1. RuAl in Pm-3m, in shear on (112) along [11-1], other stresses relaxed: DFT-r2SCAN (remark: run without spin, though a magnetic state lies lower at the highest stress) distance between the Ru-Al neighbours that the load stretches most (at 0% shear strain) 2.582 Å, distance between the Ru-Al neighbours that the load stretches most (at 1.4% shear strain) 2.591 Å, distance between the Ru-Al neighbours that the load stretches most (at 3.5% shear strain) 2.606 Å, distance between the Ru-Al neighbours that the load stretches most (at 7% shear strain) 2.638 Å, distance between the Ru-Al neighbours that the load stretches most (at 10.5% shear strain) 2.679 Å, distance between the Ru-Al neighbours that the load stretches most (at 14% shear strain) 2.728 Å